At the HSE06 hybrid DFT level, N on O's site next to interstitial H in HfO2 (Pca21) (charge +1, spin 1/2, on the O site with 3 Hf at a mean 2.10 Å, about C1 symmetry, nucleus: H with 1 N at 1.02 Å and 1 Hf at 2.56 Å, part of the defect, 1.02 Å from the atom with the most spin) (remark: this charge is never the stable one; the electron may be partly the host's own) shows a ¹H Fermi contact coupling of -32.4 MHz, a ¹H dipolar hyperfine coupling T (A∥ = a_iso + 2T) of 23.5 MHz, a spin-up minus spin-down electron count in the atom's Voronoi cell of 0.032 electrons, a Ns↑ − Ns↓ in the atom's PAW sphere of -0.008 electrons and a PAW-sphere p spin population of the atom of 0.006 electrons.